First-principles data

| compound | space group | functional | result |
|---|---|---|---|
| Ni2Mn3Ti(PO4)6 | P1 | r2SCAN+U | Vzz(Ti) 0.48 ×10²¹ V/m²; quadrupole asymmetry parameter for titanium 0.43; Ti quadrupolar coupling constant CQ (absolute value) 2.85 MHz; max. NQR freq. (Ti) 0.599 MHz |
| tetragonal Pt₄Ir | I4/m | DFT-r2SCAN | heat of formation 0.05 eV atom⁻¹ |
| cubic Ni₄LaP₁₂ | Im3̄ | DFT-r2SCAN | interband part of Im ε(ω) at a photon energy of 3 eV 18; interband part of Im ε(ω) at a photon energy of 5 eV 12 |
| orthorhombic Ir₂GeAs | Pmc2₁ | DFT-r2SCAN | elastic shear modulus 79.3 GPa; Young's modulus E 209 GPa; Poisson's ratio (μ) 0.32; mass density 14 g/cm^3; bulk modulus B 192 GPa; universal anisotropy index A^U 0.28 |
| rhombohedral Ba₃VB₃O₉ | R3̄ | r2SCAN+U | volume magnetization μ0M 0.11 T |
| NaBaCr2F9 | P21/c | r2SCAN+U | heat of formation -3.37 eV atom⁻¹ |
| Pd2ZnIn4 | R-3m | DFT-r2SCAN | elastic stiffness C11 86.4 GPa; elastic stiffness C12 66.0 GPa; elastic stiffness C13 60.4 GPa; elastic stiffness C33 126 GPa; elastic stiffness C44 23.6 GPa; elastic stiffness C14 -3.5 GPa |
| rhombohedral BiInAu₂ | R3̄m | DFT-r2SCAN | heat of formation -0.08 eV atom⁻¹ |
| tetragonal RhCo₂Si₂ | P4/mbm | DFT-r2SCAN | mean atoms-in-molecules (AIM) charge on Co -0.36 e; mean atoms-in-molecules (AIM) charge on Rh -0.38 e; mean atoms-in-molecules (AIM) charge on Si 0.55 e |
| hexagonal SnTe | P6₃/mmc | r2SCAN+rVV10 | interband part of Im ε(ω) at a photon energy of 0.5 eV 0.83; interband part of Im ε(ω) at a photon energy of 0.75 eV 0.59; interband part of Im ε(ω) at a photon energy of 1 eV 8.1; interband part of Im ε(ω) at a photon energy of 1.25 eV 19; interband part of Im ε(ω) at a photon energy of 1.5 eV 24; interband part of Im ε(ω) at a photon energy of 2 eV 40 |
| monoclinic C₁₁H₁₁ClN₂O₄ | P2₁ | DFT-HSE06 | calculated VBM–CBM gap 4.94 eV |
| rhombohedral InPd₆Ba₂P | R3̄m | DFT-r2SCAN | wavelength of the reflectance dip 610 nm; reflectance at the dip 47 % |